Simulation summary

At the r²SCAN+rVV10 level, CuC₅ [No. 164] shows a net spin moment of 0.01 Bohr magnetons per atom.
According to r²SCAN+U+rVV10, GeW₂O₇ [No. 2] has a net spin moment of 0.10 Bohr magnetons per atom.
According to r2SCAN, VMo [No. 74] has a net spin moment of 0.00 Bohr magnetons per atom.
According to r2SCAN, ordered Sc₀.₈Al₀.₂N [No. 87] has a net spin moment of 0.00 Bohr magnetons per atom.